First-principles data

RuO4 adsorbed on the clean Ru(0001) surface, coverage 0.99 per nm², intact
functional: r2SCAN+rVV10
remark: partly dissociated, with a bond stretched by over 18%; at best metastable, as a reacted form is lower in r2SCAN+rVV10
net QTAIM charge of the adsorbate: -1.97 e
work function change upon adsorption: 0.40 eV

an extra Al atom in amorphous LaAlO3, charge +3, Fermi level at mid-gap, mean over cells' lowest sites
functional: r²SCAN
remark: not checked against measurements; a learned potential made the glass
formation energy in the Al-rich limit (bulk Al reference): -3.27 eV
formation energy with μ_Al set to the energy of an isolated Al atom: -6.85 eV

an isolated pair of neutral Be and Tl atoms, lowest electronic state found, relative to the separate atoms
functional: scalar-relativistic Hartree-Fock
remark: not checked against measurements; lacks spin-orbit coupling, which matters here
interaction energy at a separation of 1.3 Å: 15.69 eV
interaction energy at a separation of 1.4 Å: 10.83 eV
interaction energy at a separation of 1.5 Å: 7.494 eV
interaction energy at a separation of 1.6 Å: 5.187 eV
interaction energy at a separation of 1.8 Å: 2.529 eV
interaction energy at a separation of 2 Å: 1.224 eV

gas-phase reaction Fe(dmp)2 → Fe(dmp) + dmp, dmp: 3-dimethylaminopropyl
functional: a collision-limit estimate on ωB97M(2)//PBE0-D3(BJ)
remark: not checked against measurements; a ground state's spin is unsure
upper-limit estimate of log10(k∞ / s⁻¹) at T = 200 °C: -14.7
upper-limit estimate of log10(k∞ / s⁻¹) at T = 300 °C: -8.4
upper-limit estimate of log10(k∞ / s⁻¹) at T = 400 °C: -3.9

surface reaction TiBr4* + AlCl3* → AlBrCl3* + TiBr3* on the Al-terminated γ-TiAl(110) surface
functional: rev-vdW-DF2
remark: this method missed its lab check; close to its periodic image, so may depend on the cell's size; further bonds break past the saddle
activation energy Ea (reference: reactants adsorbed separately): 0.86 eV

tetragonal (P42/nmc) ZrO2 with Sc on 6.25% of the cation sites and compensating vacancies on 1.56% of the O sites, clamped to the polar phase's (111) plane at +1% biaxial strain, in its own lowest orientation, one quasi-random Zr30Sc2O63 cell
functional: r2SCAN+rVV10
mean atomic charge of Sc from Bader analysis: 2.12 e
mean atomic charge of Zr from Bader analysis: 2.69 e
mean atomic charge of O from Bader analysis: -1.35 e

zinc-blende InP [F-43m], Cl on P's site, charge +2, no free-carrier scattering, 1e20 defects/cm³
functional: HSE06 (partly with r2SCAN force constants) + T-matrix and Boltzmann transport
remark: the same calculation in r2SCAN missed its lab check on dopants that give free carriers; the defect's scattering is probably a little low
phonon thermal conductivity degradation (T = 300 K): 71 %
defect contribution to the thermal resistivity at 300 K: 35 m K/kW

aqueous-phase scission of the silicon–oxygen bond in SiF3-OSi(OSiH3)3 (a molecular model for SiO2) by the F⁻ ion, 3 further explicit waters, etchant at 1 mol/L, an alternative to the lowest path found, associative path
functional: PBE0-D3(BJ)/SMD//B3LYP-D4
remark: this method missed its lab check; rough, as a constrained structure stands in for a saddle
Gibbs free energy barrier at 25 °C (largest rise from the reactants or any preceding minimum): 43.6 kJ mol⁻¹